HSE06 predicts that O vacancy in the vicinity of the a-Al2O3/a-ZrO2 interface (0.1 Å into the amorphous Al2O3 from interface 1, at a site bonded to 2 Al + 1 Zr) (remark: one site in one model; shallow levels aren't counted; includes a wider rearrangement of the stack; a lower structure may be missing) has a most stable defect charge state with the Fermi energy at the amorphous ZrO2 valence-band edge of 2 e and a q at EF = E_CBM of amorphous ZrO2 of -1 e.